DFT results

Task: estimate the OFR2 result for In2Bi2SSeTe4 (#8) (remark: doubtful: it includes the strain energy of another functional's geometry).
Answer: mixing energy relative to In4SSeTe4 and Bi4SSeTe4 in the Cm structure 12.42 meV per atom